DFT results

SrSi2 (space group P4332), (001) surface, 6.5 Å film
functional: PBEsol
work function: 3.45 eV

monoclinic SnZrS2Se2 (space group Pm), 2D form, 2 layers
functional: PBE+D3(BJ)
cleavage energy: 0.37 J/m2

rhombohedral CdK4P2 (space group R-3m)
functional: PBEsol
shear modulus (Hill average): 8.73 GPa
Young's modulus (Hill average): 22.46 GPa
elastic constant C11: 31.28 GPa
elastic constant C12: 10.47 GPa
elastic constant C13: 8.24 GPa
elastic constant C33: 42.63 GPa

Fe2Ni3, (100) film, about 7 Å thick ({211} on the underlying cubic axes)
functional: PBEsol
net magnetic moment: 1.51 μB/atom